Simulation summary

non-crystalline SiO$_{2}$ carrying 4.1 Si-CH$_{3}$ terminations per nm² of surface, C atom (in C2H5; bonded to 3 H and C) of reacted AlEt3 (split into C4H10Al (on O) and C2H5 (on Si)), coverage 0.69 per nm² by HSE06 ΔSCF on r²SCAN+rVV10 geometries (remark: not checked against measurements; one small patch, and a learned potential made the glass; other products may be lower) → C 1s core-level shift with respect to C bound to 3 H and one C in gas-phase triethylaluminum -0.30 eV